Simulation summary

With ωB97X-D3(BJ), we obtain for the reactant complex of the gas-phase ligand exchange Ti(CH3)2Cp2 + AlCl3 → Ti(CH3)2CpCl + AlCpCl2 (singlet) a Ti-C distance (bond that the reaction breaks) of 2.34 Å, a Ti-C Mayer bond order (bond that the reaction breaks) of 2.12, a Al-Cl distance (bond that the reaction breaks) of 2.13 Å, a Al-Cl Mayer bond order (bond that the reaction breaks) of 1.10, a Ti-Cl distance (bond that the reaction forms) of 5.00 Å and a Ti-Cl Mayer bond order (bond that the reaction forms) of 0.00. With ωB97X-D3(BJ), we obtain for the post-reactive complex for Al(CH₃)₂Cl + TiCl₄ → Al(CH₃)Cl₂ + Ti(CH₃)Cl₃ (ligand exchange, gas phase) (singlet) a Ti-C distance (bond that the reaction forms) of 2.01 Å and a Ti-C Mayer bond order (bond that the reaction forms) of 1.24. Calculations on the reactant complex of the gas-phase protolysis Ti(CH3)Cl3 + (CH3)2NNH2 → Ti(CH3N(CH3)NH)Cl3 + CH4 (singlet) with ωB97X-D3(BJ) yield a Ti-C distance (bond that the reaction breaks) of 2.04 Å, a Ti-C Mayer bond order (bond that the reaction breaks) of 1.19, a H-N distance (bond that the reaction breaks) of 1.02 Å, a H-N Mayer bond order (bond that the reaction breaks) of 0.97, a Ti-N distance (bond that the reaction forms) of 2.38 Å and a Ti-N Mayer bond order (bond that the reaction forms) of 0.34.